{"formula": "Ca3Ag3P2Bi", "sg": "P-6", "xc": "GGA-PBEsol", "remark": "doubtful", "shear modulus (Hill average) [GPa]": 40.45, "Young's modulus (Hill average) [GPa]": 102.0, "elastic constant C11 [GPa]": 121.3, "elastic constant C12 [GPa]": 45.29, "elastic constant C13 [GPa]": 45.86, "elastic constant C33 [GPa]": 123.1}
{"formula": "Ge2 O8 Si1 Sn1", "sg": "C2/m", "case": "C2/m order with 33% unlike pairs", "xc": "rigid-ion Morse (force field)", "shear modulus (Hill average) [GPa]": 141.4, "Young's modulus (Hill average) [GPa]": 361.1, "highest zone-centre vibration of the computed cell [cm⁻¹]": 972.6, "energy relative to the P-1 order [meV/atom]": 19.98, "Poisson's ratio (Hill average)": 0.277, "longitudinal speed of sound in a polycrystal [km/s]": 8.775}